DFT (r2SCAN) predicts that the (112) surface of CaAgAsO4 (space group Cmcm) has a surface energy of 0.64 J/m².